Calculated properties

Q: What does GLLB-SC give for silica (Ima2) (remark: doubtful)?
A: The mh* (harmonic average over directions) is 4.459 mₑ.

Task: estimate the GW (G₀W₀@LDA) result for MoSTe (P-3m1).
Answer: calculated energy gap 0.58 eV

Task: estimate the PBEsol result for Fe3NiSi (P213) (+1.2% biaxial strain in the (001) plane).
Answer: ρ 7.665 g cm⁻³, average nearest-neighbor distance 2.364 Å, shortest Fe nearest-neighbour distance 2.419 Å, largest Fe–ligand distance in the first coordination shell 2.608 Å and relative change in the (001) interplanar spacing -1.077 %

Q: What does BLYP give for a 2D sheet of PtSSe (-1.5% biaxial strain in its plane)?
A: The E_vac − E_VBM is 5.65 eV.

Task: estimate the PBEsol result for Sc3YB2N6 (Cm).
Answer: mean distance between the boron site and the 4 closest atoms 2.078 Å

Task: estimate the revPBE result for LiMgIn2 (F-43m).
Answer: formation energy -0.10 eV atom⁻¹

Q: What does PBEsol give for BaSrTi2O6 (P4/mmm)?
A: The unit-cell parameter a is 3.937 Å, the unit-cell edge length c is 7.868 Å, the ρ is 5.674 g cm⁻³, the average nearest-neighbor distance is 2.119 Å, the shortest O nearest-neighbour distance is 1.929 Å and the largest O–ligand distance in the first coordination shell is 2.006 Å.

Task: estimate the r2SCAN result for YGaO3 (C2/m).
Answer: calculated minimum direct band gap 3.821 eV

Task: estimate the PET-OMAD-S (machine-learned potential) result for antifluorite potassium oxide (+1.6% uniaxial strain along [111]).
Answer: E(ε) − E(0) 0.319 meV per atom and uniaxial stress σ (positive in tension) 0.289 GPa

Q: What does PBEsol give for Y2ScAsN4 (Pmm2) (at 2 GPa) (remark: doubtful: the gap is so narrow that the bands may be crossed or inverted)?
A: The calculated energy gap is 0.08 eV.

Q: What does HSE06@PBE give for YGaN2 (P-4m2)?
A: The calculated energy gap is 1.57 eV.

Q: What does PBE give for NaVOH3 (P-1) (on the lattice of NaNbOH3) (remark: doubtful)?
A: The maximum site-projected spin moment is 0.768 μ_B.

Q: What does r2SCAN give for GaAl2P3 (I-4m2) (on the lattice of GaAl2As3)?
A: The second-order elastic constant C13 is 28.77 GPa, the second-order elastic constant C33 is 102.2 GPa, the second-order elastic constant C44 is 60.46 GPa, the VRH Poisson's ratio is 0.149, the longitudinal wave velocity of the polycrystalline aggregate is 6.728 km/s and the aggregate shear-wave velocity VS is 4.320 km/s.

Q: What does r2SCAN give for Ba2SrTi3O9 (Cmmm)?
A: The average electron effective mass is 0.63 mₑ.

Task: estimate the SCAN result for Al2ScInN4 (P2/m) (+2.4% uniaxial strain along [001]).
Answer: atomic volume 10.2 Å3/atom

Task: estimate the PBEsol result for Ru3Co2Ni (Cmmm).
Answer: formation energy 0.16 eV atom⁻¹